Simulation summary

formula  symmetry  case  functional  remark  result
α-cristobalite SiO2(101) with 4.9 single silanols per nm²  -  Fe atom (in C8H17FeN2; bonded to 2 N, and to 2 O of the surface) of the adsorbed product of the step O-H* + Fe(iPr-amd)2 → O-Fe(iPr-amd)* + HiPr-amd (iPr-amd = N,N'-diisopropylacetamidinato), coverage 0.61 per nm²  r2SCAN on r2SCAN+rVV10 geometries  the product may have lower forms; less sure, as electrons probably drifted into a level that the hole pulls down  Bader charge of Fe with the core hole (hole charge included) 1.39 e; spin moment on the iron atom in the core-hole final state 2.71 Bohr magnetons; number of electrons gained by the adsorbate on core-hole formation from Bader analysis, which overestimates the charge transfer 0.27
Se-substituted 4H-SiC (P63mc, dopant concentration 7.6×10²⁰ cm⁻³, 1.56% of Si positions)  -  uncharged dopants in a regular array, each on a quasi-cubic site next to 4 carbon atoms, r2SCAN lattice as before doping, 3m symmetry at the dopant, SOC ignored  r²SCAN  not checked against measurements; another form is close in energy, and other methods may prefer it; one dopant per cell can't show mixed charge states  host-band free-carrier count per dopant 0.00
β-Si3N4(0001) (6.0 NH2/nm², 6.0 NH/nm²)  -  Cl atom (in Cl5H5HfN3Si2; bonded to Si; Cl-Si 2.35 Å) of the adsorbed product of the step Hf-N-H* + Si2Cl6 → Hf-N-Si(SiCl3)Cl2* + HCl (earlier: HfCl4 binds at N-H and loses Cl as HCl, then NH3 replaces the grafted group's Cl with NH2, releasing HCl (three times); SiCl3 = trichlorosilyl), surface coverage 0.67 nm⁻²  HSE06 ΔSCF on r2SCAN+rVV10 geometries  its lab check passed, but had no case like this; the product may have lower forms  BE(Cl 2p3/2) relative to E_vac of the surface prior to adsorption (single-line experimental calibration) 201.20 eV
additional iridium atom in the amorphous Y2Si2O7 matrix  -  E_F at midgap  r²SCAN  not checked against measurements; a learned potential made the glass  most stable charge state 1 e
Cl on O's site in amorphous In-Ga-Zn oxide (In:Ga:Zn = 2:3:1)  -  at an O site originally bonded to Ga at 1.85 Å, Ga at 2.02 Å, In at 2.09 Å  r²SCAN  a learned potential made the glass; not checked against measurements; one site in one model  Fermi level, counted upwards from the conduction band minimum, at which the ion takes two electrons and parts into a neutral O vacancy and a distant ion (charge +1) 0.60 eV
a single Co adatom on Al(110)  -  -  transition-state theory on PBEsol with r2SCAN+rVV10's prefactor  the same calculation in r2SCAN+rVV10 missed its lab check on barriers; the adatom is metastable, as it's lower once it enters or rearranges the surface  hopping rate per path in the easiest direction at 25 °C 1.6 s⁻¹; hopping rate per path in the easiest direction at 100 °C 550 s⁻¹; hopping rate per path in the easiest direction at 250 °C 420000 s⁻¹; hopping rate per path in the easiest direction at 400 °C 1.7e+07 s⁻¹
HfO2(-111) (monoclinic, hydroxylated, 2.3 terminal OH nm⁻² + 2.3 bridging OH nm⁻²)  -  C atom (bonded to 3 H and C) of intact adsorbed RuCpEt(CO)2, surface coverage 0.76 nm⁻²  r2SCAN ΔSCF on r2SCAN+rVV10 geometries  not checked against measurements  core-level C 1s binding-energy shift (relative to C bonded to 3 H and C in gaseous RuCpEt(CO)2) -0.42 eV; initial-state part of the C 1s shift (relative to C bonded to 3 H and C in gaseous RuCpEt(CO)2) 0.61 eV; final-state (screening) part of the C 1s shift (relative to C bonded to 3 H and C in gaseous RuCpEt(CO)2) -1.03 eV
GaP (space group F-43m) doped with 7.7×10²⁰ cm⁻³ Se occupying 3.12% of the P sublattice  -  periodic neutral impurities, r2SCAN lattice of the undoped host, spin-orbit coupling neglected  LAK on r2SCAN geometries  not checked against measurements  L-valley energy relative to the conduction band minimum in the undoped host 0.230 eV; Δ(E_L − E_c) of the L conduction valley on doping 0.026 eV; Γ-valley energy relative to the conduction band minimum in the undoped host 0.665 eV; change with doping in the energy of the zone-centre valley relative to the conduction band edge -0.016 eV
zircon-type hafnium silicate  -  vacancy–aluminum defect pair (VO–AlSi), energetically preferred configuration in each charge state  r²SCAN  not checked against measurements  minimum eigenvalue of the elastic dipole tensor P(q = +1), electron chemical potential at the VBM (positive for a defect that expands the host) -2.3 eV; elastic dipole tensor, middle principal component, q = +1, E_F at VBM, positive if the defect expands the lattice 2.9 eV; largest principal elastic dipole component, q = +1, Fermi level referenced to and set at the VBM (positive sign for lattice dilation) 13.6 eV
alpha-quartz GeO2  P3121  vacancy of Ge next to a vacancy of O, charge +1, spin 1/2, about C1 symmetry, nucleus: O with 2 Ge at 1.74 to 1.75 Å, 2.87 Å from the atom with the most spin  DD-PBE0 on HSE06 geometries  -  isotropic hyperfine parameter a for ¹⁷O -10.9 MHz; ¹⁷O dipolar hyperfine coupling T (A∥ = a_iso + 2T) -2.39 MHz; electric quadrupole interaction constant eQV_zz/h of O-17 -7.62 MHz; Voronoi atomic spin population ρ 0.013 electrons
nickel substituting for copper at the coincidence interface between Al-terminated θ-CuAl2(001) and O-terminated α-quartz SiO2(0001)  -  substituting for Cu 2.1 Å from the interface plane, one solute atom per 1.08 nm², matched at 3:5 surface cells, rotated by 15°, SiO2 strained by 3.5% and -0.4%  r²SCAN  not checked against measurements; an idealized interface, with no sites tried inside the SiO2; the partner has distorted  segregation energy relative to a substitutional site in bulk CuAl2 (negative = favorable segregation) 0.05 eV
magnesium oxide  -  fluorine–boron defect pair (FO–BMg), charge -1, spin 1/2, about Cs symmetry, nucleus: O with 5 Mg at 1.98 to 2.06 Å, 3.24 Å from the atom with the most spin  DD-PBE0 on HSE06 geometries  -  isotropic hyperfine parameter a for ¹⁷O -8.59 MHz; ¹⁷O dipolar hyperfine coupling T (A∥ = a_iso + 2T) -1.36 MHz; electric quadrupole interaction constant eQV_zz/h of O-17 1.53 MHz; Voronoi atomic spin population ρ 0.013 electrons